DFT results

crystal  space group  case  functional  remark  result
W2SeTe3  P3m1, no. 156  Ta atom occupying a W lattice site (next to 3 Se and 3 Te), 25% Ta  DFT-r2SCAN  doubtful: the moment doesn't fit the electron count, so bands are partly filled on this k-mesh  total magnetization of the cell 0.741 μB; largest single-site spin moment (m_max) 0.435 μB
Ge3TiO8  C2/m, no. 12  Bi atom occupying a Ge lattice site (site 1 of 2), 11.1% Bi  DFT-r2SCAN  doubtful  total magnetization of the cell 0.924 μB
zinc-blende ScN  -  Mg atom occupying a Sc lattice site, 12.5% Mg  DFT (LDA)  -  total magnetization of the cell 0.990 μB; largest single-site spin moment (m_max) 0.116 μB
CdZnSeTe  P3m1  V substituting for Zn (next to 1 Se and 3 Te), 1 in 8  DFT-PBE  doubtful: the moment doesn't fit the electron count, so bands are partly filled on this k-mesh  total magnetization of the cell 2.889 μB; largest single-site spin moment (m_max) 2.303 μB
Ga4TeSe3  P3m1, no. 156  Sb atom occupying a Se lattice site (site 6 of 6), 1 in 18  PBE+D3(BJ)  doubtful  total magnetization of the cell 0.121 μB; largest single-site spin moment (m_max) 0.022 μB
HfO2  P-3m1, no. 164  As atom occupying an O lattice site, 1 in 18  PBE+D3(BJ)  -  total magnetization of the cell 0.926 μB; largest single-site spin moment (m_max) 0.278 μB
Li2MnF4  Cmmm, no. 65  neutral F vacancy (4-fold site), 28-atom cell  DFT-PBEsol  -  total magnetization of the cell 19 μB; largest single-site spin moment (m_max) 4.543 μB
In2Al2P3As  P1, no. 1  neutral As vacancy, under +0.5% of biaxial strain in the (001) plane (on the ordered crystal's own axes), 32-atom cell  PBEsol+D3(BJ)  -  total magnetization of the cell 0.979 μB; largest single-site spin moment (m_max) 0.254 μB
W2Se3Te  P3m1, no. 156  P atom occupying a Te lattice site, 1 in 4  PBE+D3(BJ)  doubtful: the moment doesn't fit the electron count, so bands are partly filled on this k-mesh  total magnetization of the cell 0.685 μB; largest single-site spin moment (m_max) 0.101 μB
InAlO3  R32, no. 155  Pb atom occupying an In lattice site, 1 in 8  optB88-vdW  -  total magnetization of the cell 0.926 μB; largest single-site spin moment (m_max) 0.213 μB
Cs6Cl5Br  Cmmm, no. 65  Se atom occupying a Cl lattice site (site 2 of 3), 20% Se  MS2  -  total magnetization of the cell 1 μB; largest single-site spin moment (m_max) 0.553 μB
Ca2AsH  P4/mmm, no. 123  neutral H vacancy, 32-atom cell  PBEsol+D3(BJ)  doubtful: a missing or small moment may come from starting with too little spin, or none  total magnetization of the cell 0.000 μB; largest single-site spin moment (m_max) 0.000 μB
Y2TaNbO8  C2, no. 5  P atom occupying an O lattice site (site 2 of 4), 6.25% P  LAK  -  total magnetization of the cell 1 μB; largest single-site spin moment (m_max) 0.345 μB
Cd2SSe  P-4m2, no. 115  neutral Cd vacancy, 32-atom cell  DFT-PBE  doubtful: the moment doesn't fit the electron count, so bands are partly filled on this k-mesh  total magnetization of the cell 0.889 μB; largest single-site spin moment (m_max) 0.144 μB
Ba2CaWS6  I4/m, no. 87  La atom occupying a Ba lattice site, 1 in 6  WC  doubtful  total magnetization of the cell 0.061 μB; largest single-site spin moment (m_max) 0.014 μB
LaLuO3  P3m1, no. 156  Hf atom occupying a Lu lattice site, 1 in 6  DFT-PBE  -  total magnetization of the cell 1.002 μB; largest single-site spin moment (m_max) 0.178 μB
BaBe3O4  P-62c, no. 190  neutral Be vacancy (4-fold site), 64-atom cell  DFT-r2SCAN  -  total magnetization of the cell 2 μB; largest single-site spin moment (m_max) 0.260 μB
Al6PAs3Sb2  Pmm2, no. 25  neutral Sb vacancy (site 1 of 2), 24-atom cell  SCAN  doubtful  total magnetization of the cell 0.990 μB
vacancy-ordered double perovskite Cs2SnI6  -  Te atom occupying an I lattice site, 1 in 24  PBE+D3(BJ)  doubtful: the moment doesn't fit the electron count, so bands are partly filled on this k-mesh  total magnetization of the cell 1.247 μB; largest single-site spin moment (m_max) 0.482 μB
CrGaO3  R3c, no. 161  neutral Ga antisite on the Cr site, 40-atom cell  DFT-r2SCAN  -  total magnetization of the cell 21 μB; largest single-site spin moment (m_max) 2.901 μB
Ge3Si3N8  P-6, no. 174  neutral N vacancy (next to 1 Ge and 2 Si), 28-atom cell  DFT (LDA)  doubtful  total magnetization of the cell 0.332 μB; largest single-site spin moment (m_max) 0.116 μB
InGaS2  P-6m2  Cd substituting for In, 12.5% Cd  PBE+D3(BJ)  doubtful  total magnetization of the cell 0.217 μB; largest single-site spin moment (m_max) 0.029 μB
BaCdPF  P4/nmm, no. 129  neutral Cd vacancy, 32-atom cell  DFT-PBEsol  doubtful  total magnetization of the cell 0.192 μB; largest single-site spin moment (m_max) 0.018 μB
MoSSe  -  Ta substituting for Mo in a sheet, 1 in 12  DFT-PBE  -  total magnetization of the cell 0.983 μB; largest single-site spin moment (m_max) 0.092 μB
Al3PAs2  P3m1, no. 156  neutral P vacancy, under +1.2% of biaxial strain in the (0001) plane ({111} on the underlying cubic axes), 24-atom cell  DFT (LDA)  doubtful: the moment doesn't fit the electron count, so bands are partly filled on this k-mesh  total magnetization of the cell 0.764 μB; largest single-site spin moment (m_max) 0.045 μB
ScInN2  P2/m, no. 10  C atom occupying a N lattice site (site 3 of 4), 1 in 12  DFT (LDA)  doubtful  total magnetization of the cell 0.110 μB; largest single-site spin moment (m_max) 0.026 μB
MgCd2Zn2S5  R3m, no. 160  P atom occupying a S lattice site (site 2 of 5), 1 in 20  DFT-r2SCAN  -  total magnetization of the cell 0.932 μB; largest single-site spin moment (m_max) 0.301 μB
PbTi4P6O24  R-3  neutral Ti vacancy (site 2 of 2), 35-atom cell  revPBE  -  total magnetization of the cell 4 μB; largest single-site spin moment (m_max) 0.565 μB
K4I3Cl  Pm-3m, no. 221  Te atom occupying a Cl lattice site, 1 in 4  PBE+D3  -  total magnetization of the cell 1 μB; largest single-site spin moment (m_max) 0.833 μB
cubic WO3  -  neutral W vacancy, 32-atom cell  vdW-DF  -  total magnetization of the cell 6 μB; largest single-site spin moment (m_max) 0.799 μB
Pb2ScTaO6  Amm2, no. 38  neutral Ta antisite on the Pb site, 30-atom cell  optB88-vdW  doubtful  total magnetization of the cell 0.272 μB; largest single-site spin moment (m_max) 0.084 μB
BaZrO3  Cmmm, no. 65  neutral Ba vacancy, under +0.8% of biaxial strain in the (110) plane, 30-atom cell  DFT (LDA)  doubtful  total magnetization of the cell 0.226 μB; largest single-site spin moment (m_max) 0.019 μB